- bare (101) surface of anatase TiO$_{2}$, reaction AlMe3 → AlMe2* + Me* (dissociative adsorption), 1.16 nm² cell: r2SCAN+rVV10 (remark: so low a frequency is only rough) lower limit of the transition-state imaginary vibrational frequency 114 cm^-1
- unterminated amorphous Al$_{2}$O$_{3}$, one impact of a neutral 35 eV Ar atom, incident along the normal, aimed at a point 0.1 Å from the highest atom, which is O, on a line that passes 0.10 Å from O at the top and 1.49 Å from Al 0.5 Å below the top, slab at 0 K, depths below the host's highest atom, negative above it: r2SCAN molecular dynamics (remark: the total energy wasn't well conserved; one trajectory, not a mean; a learned potential made the glass) slab kinetic energy at 43.5 fs 20.31 eV, slab kinetic energy at 74.4 fs 16.18 eV, slab kinetic energy at 156.5 fs 14.05 eV, slab kinetic energy at 224.1 fs 14.03 eV, slab kinetic energy at 256.2 fs 11.46 eV, slab kinetic energy at 321.8 fs 9.34 eV